DFT results

When YSc2Al2N5 (R3m) is calculated with MACE-MPA-0 (machine-learned potential) (remark: without LO-TO splitting), the top zone-centre optical mode is 692 cm-1.
We ran GFN1-xTB (tight binding) on NbW2MoS8 (P3m1) (ε_biax = +0.8% in the (0001) plane) and found that its atomic volume is 17.2 Å3/atom.